Calculated properties

Within r²SCAN+D3(BJ)-ATM, C2H8NO2P (P21/c) is found to have an electron effective mass m* of 0.87 m0.

C2H8BrN (C2/m, #12) was studied in N12, where its electron effective mass m* equals 0.91 m0.

Br4CsF2NaV (I-4m2, #119) was studied in DFT (r2SCAN) (remark: doubtful), where its electron effective mass m* equals 7.98 m0.

SrLi2SiTe4 (I222) was studied in SOGGA, where its electron effective mass m* equals 0.30 m0.

Al2B4As3PSb2 (Cm) (-1.5% uniaxial strain along [010]) was studied in hybrid DFT (HSE06), where its electron effective mass m* equals 0.31 m0.

AlAsInSb (P3m1, #156) was studied in hybrid DFT (HSE06), where its electron effective mass m* equals 0.07 m0.

Within DFT (r2SCAN), Ba2S3Zn (Pnma, #62) (+1.6% (001) biaxial strain) is found to have an electron effective mass m* of 0.59 m0.

Al2Se3 (Imm2) was studied in WC, where its electron effective mass m* equals 0.19 m0.

Within HSEsol, C5H12N2S (P2_1/c, #14) (at a pressure of 0.5 GPa) (remark: doubtful) is found to have an electron effective mass m* of 2.94 m0.

Cd3Se5TeZn3 (P3m1, #156) (+1.6% (0001) biaxial strain) was studied in DFT-PBEsol, where its electron effective mass m* equals 0.06 m0.

Cs2O8S2Sr (R-3m, #166) was studied in DFT (r2SCAN), where its electron effective mass m* equals 0.48 m0.

Within DFT-PBEsol, KLaSn2O6 (I-42m) is found to have an electron effective mass m* of 0.32 m0.

In the lab, BaTiO3 (phase not stated) shows an electron mass of 10 m_e (smallest effective mass, slightly oxygen-deficient). BaTiO3 (Amm2) was studied in TASK, where its electron effective mass m* equals 0.88 m0.

Within mBJ, Be2Cd3SSe4 (I-4m2, #119) (-1.5% (001) biaxial strain) is found to have an electron effective mass m* of 0.23 m0.

C5H3I2N (Fmm2) (+1.5% uniaxial strain along [100], other dimensions held) was studied in rVV10, where its electron effective mass m* equals 0.86 m0.

Within DFT-PBEsol, CdMg2S4Zn (P3m1, #156) is found to have an electron effective mass m* of 0.21 m0.

Within HSE06+D3, C2Cl4N3P (Cmcm, #63) (at a pressure of 1.5 GPa) is found to have an electron effective mass m* of 3.05 m0.

Within DFT (r2SCAN), InAl3As3Sb (Amm2) is found to have an electron effective mass m* of 0.10 m0.

Within r²SCAN+D3(BJ), IInSe (P3m1, #156) (using the InSeBr cell parameters) is found to have an electron effective mass m* of 0.33 m0.

Within DFT-PBEsol, AlGaIn2O6 (Cm, #8) is found to have an electron effective mass m* of 0.23 m0.

Ga2O6BrCl (R3m) was studied in mTASK, where its electron effective mass m* equals 0.71 m0.

Within DFT (LDA), Au3HfNaTe4 (P-43m, #215) is found to have an electron effective mass m* of 0.11 m0.

Ge2Se3Sn2Te (P4mm, #99) was studied in DFT (r2SCAN), where its electron effective mass m* equals 0.24 m0.

chalcopyrite AgGaS2 (I-42d) was studied in mBEEF, where its electron effective mass m* equals 0.20 m0.